Q: What does GGA-PBE give for MgSiAs₂ (Pna2₁, no. 33) (on the lattice of MgSiP2)?
A: The harmonic mean of the directional hole effective masses is 0.358 mₑ.

Task: estimate the SCAN result for HfZrO4 (P-4m2) (remark: doubtful).
Answer: harmonic mean of the directional hole effective masses 1.481 mₑ

Task: estimate the r²SCAN result for GaAl4P5 (R3m) (+3% biaxial strain in the (0001) plane).
Answer: harmonic mean of the directional hole effective masses 0.336 mₑ

Task: estimate the GGA-PBE result for Zr₂BiKO₆ (C2/m, no. 12) (+1.5% biaxial strain in the (010) plane).
Answer: harmonic mean of the directional hole effective masses 0.698 mₑ, E_strained − E_unstrained 3.993 meV atom⁻¹ and average of the two in-plane principal stresses (tension taken as positive) 2.270 GPa

Q: What does PBE+U give for Sn₂PbBaO₆ (P4/mmm, no. 123) (remark: doubtful)?
A: The harmonic mean of the directional hole effective masses is 1.504 mₑ.

Q: What does GGA-PBEsol give for Mg₄CdO₅ (I-4m2, no. 119) (-2.4% biaxial strain in the (001) plane) (remark: doubtful)?
A: The harmonic mean of the directional hole effective masses is 1.393 mₑ.

Q: What does r²SCAN+rVV10 give for Sn₂Cd₄SiGeO₁₂ (R-3, no. 148)?
A: The harmonic mean of the directional hole effective masses is 2.054 mₑ.

Q: What does vdW-DF-cx give for a sheet of ZrHf2S6?
A: The harmonic mean of the directional hole effective masses is 0.245 mₑ.

Task: estimate the PBE+D4 result for KNaH₂O₂ (Pm, no. 6).
Answer: harmonic mean of the directional hole effective masses 1.672 mₑ

Task: estimate the r²SCAN result for ZnCd₃Se₂Te₂ (Cm, no. 8) (-2% uniaxial strain along [001]).
Answer: harmonic mean of the directional hole effective masses 0.235 mₑ, E_strained − E_unstrained 1.867 meV atom⁻¹ and longitudinal stress in uniaxial tension (+) or compression (−) -0.910 GPa

Q: What does GGA-PBE give for Zr₂TiHfO₈ (I-42m, no. 121) (+3% biaxial strain in the (100) plane)?
A: The harmonic mean of the directional hole effective masses is 1.751 mₑ.

Q: What does PBE+D3(BJ) give for Mo₂SSe₃ (P-6m2, no. 187) (+1.5% biaxial strain in the (0001) plane, other dimensions held)?
A: The harmonic mean of the directional hole effective masses is 0.987 mₑ, the E_strained − E_unstrained is 6.036 meV atom⁻¹ and the average of the two in-plane principal stresses (tension taken as positive) is 3.424 GPa.

Q: What does GGA-PBEsol give for AlIn₃Cu₄O₈ (C2/m, no. 12) (+1.5% biaxial strain in the (001) plane) (remark: doubtful)?
A: The harmonic mean of the directional hole effective masses is 3.436 mₑ.

Q: What does mBJ give for MgIn2S4 (Fd-3m)?
A: The harmonic mean of the directional hole effective masses is 0.945 mₑ.

Task: estimate the GGA-PBE result for Cd₂RbCsF₆ (Fm-3m, no. 225) (+1% uniaxial strain along [111]) (remark: doubtful).
Answer: harmonic mean of the directional hole effective masses 1.019 mₑ

Task: estimate the GGA-PBE result for TiCaO₃ (Pm-3m, no. 221) (on the lattice of PbTiO3) (remark: doubtful).
Answer: harmonic mean of the directional hole effective masses 1.200 mₑ

Task: estimate the vdW-DF-cx result for WMoO6 (P4/n) (-2.25% uniaxial strain along [100], other dimensions held) (remark: doubtful).
Answer: harmonic mean of the directional hole effective masses 0.829 mₑ

Task: estimate the GLLB-SC result for Al₂YScO₆ (P-3m1, no. 164) (at 10 GPa).
Answer: harmonic mean of the directional hole effective masses 1.324 mₑ

Task: estimate the PBEsol+D3 result for Zn₃CdMg₂O₆ (P3m1, no. 156).
Answer: harmonic mean of the directional hole effective masses 1.096 mₑ

Q: What does revPBE give for Hf4S7Se (P3m1) (-1.5% biaxial strain in the (0001) plane)?
A: The harmonic mean of the directional hole effective masses is 0.335 mₑ.

Task: estimate the GGA-PBE result for SnSiO4 (P21) (remark: doubtful).
Answer: harmonic mean of the directional hole effective masses 5.334 mₑ

Q: What does GGA-PBE give for LiNa₂S₃ (Amm2, no. 38)?
A: The harmonic mean of the directional hole effective masses is 0.928 mₑ.

Q: What does GGA-PBE give for WMgCd₂O₆ (I4/m, no. 87) (on the lattice of Sr2MgWO6) (remark: doubtful)?
A: The harmonic mean of the directional hole effective masses is 2.912 mₑ.

Task: estimate the WC result for NbBiLi₂O₆ (Fm-3m, no. 225) (remark: doubtful).
Answer: harmonic mean of the directional hole effective masses 1.610 mₑ

Task: estimate the r²SCAN result for Li₂AsPS₆ (Cm, no. 8).
Answer: harmonic mean of the directional hole effective masses 1.130 mₑ

Q: What does GGA-PBEsol give for W3MoO12 (Pmm2) (remark: doubtful)?
A: The harmonic mean of the directional hole effective masses is 1.626 mₑ.

Task: estimate the MS2 result for Cs2Ba2Cl3Br3 (Pmm2) (on the lattice of Cs2Pb2Cl3Br3) (remark: doubtful).
Answer: harmonic mean of the directional hole effective masses 1.165 mₑ

Q: What does mBJ give for Li2TaNbO6 (Fm-3m) (at 5 GPa) (remark: doubtful)?
A: The harmonic mean of the directional hole effective masses is 1.698 mₑ.

Task: estimate the PBE+U result for MgZn3O4 (Pmm2) (remark: doubtful).
Answer: harmonic mean of the directional hole effective masses 0.740 mₑ

Task: estimate the GGA-PBE result for a nanosheet of GeCrTe₃ (+3.6% biaxial strain in its plane).
Answer: harmonic mean of the directional hole effective masses 0.415 mₑ, highest spin moment of any atom 3.111 μ_B, E_strained − E_unstrained 21.55 meV atom⁻¹ and avg. in-plane σ2D (tension > 0) 2.196 N/m

Task: estimate the GGA-PBEsol result for HgCd₂BeTe₄ (Pmm2, no. 25).
Answer: harmonic mean of the directional hole effective masses 0.153 mₑ, arithmetic mean of the Voigt and Reuss shear moduli 17.51 GPa and Hill-averaged Young's modulus 46.45 GPa

Task: estimate the DFT-LDA result for HfSiO4 (F-43m) (+2% biaxial strain in the (111) plane, other dimensions held) (remark: doubtful).
Answer: harmonic mean of the directional hole effective masses 1.961 mₑ